Calculated properties

At the r2SCAN level, Cu [Fm-3m, cubic] (under a constant hydrostatic pressure of 8 GPa, in tension along [100], other stresses relaxed, stress and strain counted from the hydrostatic state) shows a distance between the Cu-Cu neighbours that the load stretches most (at 0% tensile strain) of 2.490 Å, a distance between the Cu-Cu neighbours that the load stretches most (at 1% tensile strain) of 2.497 Å, a distance between the Cu-Cu neighbours that the load stretches most (at 2.5% tensile strain) of 2.509 Å, a distance between the Cu-Cu neighbours that the load stretches most (at 5% tensile strain) of 2.530 Å and a distance between the Cu-Cu neighbours that the load stretches most (at 7.5% tensile strain) of 2.553 Å.